Calculated properties

compound  case  method  remark  result
gaseous MoCp  name: (cyclopentadienyl)molybdenum  binary-encounter-Bethe (BEB) theory on Hartree-Fock orbitals with an ωB97M-V threshold  not checked against measurements; Hartree-Fock's electronic state may differ from DFT's  peak total electron-impact ionization cross section 16.5 Å²; electron energy at the peak of the ionization cross section 68 eV
CO2 adsorbed on W(110), with half a layer of O in threefold hollows (2×1)  coverage 0.88 per nm², intact  r2SCAN+rVV10  a lower site may have been missed  shortest bond from adsorbate C to surface W 2.17 Å; shortest bond from adsorbate O to surface W 2.07 Å; largest change in C-O bond length on adsorption 0.315 Å
β-Si3N4(0001) with NH2 and NH coverages of 6.0 and 6.0 nm⁻²  gain peak (mostly the N-H stretch of hydrogen-bonded NH2 bonded to Si) in the infrared difference spectrum (after less before, reacting groups only, field normal to the surface, 20 cm-1 line width) of the step N-H* + Hf(NMe2)4 → N-Hf(NMe2)3* + HNMe2, 1.5 nm² cell  r2SCAN+rVV10  such values missed their lab check in r2SCAN+rVV10; the product may have lower forms  harmonic wavenumber 3385 cm-1
bare Mo(110) surface  reaction MoO2Cl2 → MoOCl2* + O* at a full inhibitor layer of N,N-dimethylaniline (bound by PhNMe2 → C8H10N* + ½ H2; 2.0 per nm²), 1.54 nm² cell, gas at 10 Pa  transition-state theory on r2SCAN+rVV10  not checked against measurements; an unconfirmed saddle; with estimated vibrations  Arrhenius activation energy of the reaction from the adsorbed state (400 °C) 0.66 eV; log10 of the prefactor of the reaction from the adsorbed state in s⁻¹ (400 °C) 13.2; log10 of the rate constant of the reaction from the adsorbed state in s⁻¹ (400 °C) 8.2; log10 of the reverse rate constant in s⁻¹ (400 °C) 12.3; log10 of the forward rate per site in s⁻¹, ignoring the reverse reaction (400 °C) 4.2
a-In–Ga–Zn–O with cation ratio In:Ga:Zn = 2:1:3  O atom (bonded to 1 In, 1 Ga and 2 Zn; 3.32 Å from the defect) at an O vacancy holding one H (charge -1; as H on metal; the missing O was bonded to 1 In, 1 Ga and 2 Zn; nearest metals In at 1.9 Å, Ga at 1.9 Å, Zn at 2.4 Å, Zn at 2.4 Å and Zn at 3.4 Å)  LAK on r2SCAN geometries  such values missed their lab check; a learned potential made the glass; it may ionize in a larger cell; metals trap two of the electrons, and in HSE06 such forms are almost never as stable as charge +1  quadrupole coupling C_Q of ¹⁷O 1.92 MHz
a-In–Ga–Zn–O with cation ratio In:Ga:Zn = 10:1:1  In atom (bonded to 6 O at 2.12 to 2.32 Å), defect-free, quenched sample 4  r2SCAN with semicore states  such values missed their lab check, which had only other elements; a learned potential made the glass  quadrupole coupling C_Q of ¹¹⁵In -105 MHz
gas-phase reaction GaMe2(StBu) → GaMe2(SH) + Me2C=CH2  -  ωB97M(2)//PBE0-D3(BJ)  not checked against measurements  reaction enthalpy at 298 K 69.5 kJ/mol
wurtzite AlN with Mg on 25% of the cation sites and Ta on 12.5% of the cation sites  (0001) film at +3% biaxial strain, one quasi-random Al30Mg12Ta6N48 cell, single domain  DFT-LDA  not checked against measurements; functionals disagree widely  piezoelectric constant e33 4.10 C/m²
amorphous carbon-doped silicon oxide (SiCOH) with a methyl/Si molar ratio of one third (represented by Si30C10O55H30)  one N2 molecule  rev-vdW-DF2 on r2SCAN+rVV10 geometries  not checked against measurements; the glass is a bond-switching model; in some cells a structure isn't fully relaxed  solution energy at the lowest site (from the free gas, negative if bound, median over 5 cells) -0.22 eV
amorphous SiO2 with 4.1 Si-CH3 per nm²  etch step (*O)2Si(CH3)2 + HF(g) + H2O(g) → (*O)2SiF(CH3) + CH4(g) + H2O(g) (HF replacing CH3, with H2O as the proton's relay), at the Si that starts bonded to O at 1.64, O at 1.65, C at 1.84 and C at 1.85 Å, whose 1.85 Å bond breaks, 1.45 nm² cell  rev-vdW-DF2//r2SCAN+rVV10  r2SCAN+rVV10 missed its lab check on barriers; may include the release of crowding strain; one patch of a glass that a learned potential made; one site of one small amorphous model  activation barrier (from the adsorbed state) 1.98 eV; transition-state energy (relative to the separated reactants) 1.03 eV; reverse barrier (from the adsorbed products) 3.00 eV
WF6 adsorbed on the hydroxylated α-Al2O3 (0001) surface (15.3 bridging OH nm⁻²)  coverage 0.73 per nm², intact  ωB97M-V//r2SCAN+rVV10  not checked against measurements; a bond of the surface opens  adsorption energy (negative if bound) -0.78 eV
isolated system of two neutral germanium atoms  lowest electronic state found, relative to the separate atoms  scalar-relativistic Hartree-Fock  not checked against measurements  interaction energy (2 Å apart) -0.104 eV